When the (1 1 0) surface plane of Mo2Hf2C3 [C2/m] (t_film = 9.0 Å) is calculated with r2SCAN meta-GGA, the specific surface energy is 2.9 J/m².

When a N substitutional on S (next to 2 Mo and 1 W) in a sheet of MoWS2Se2 (substituted fraction x = 1/12) is calculated with DFT (PBEsol), the net spin magnetic moment per cell is 1 Bohr magnetons and the largest atomic spin magnetic moment is 0.213 Bohr magnetons.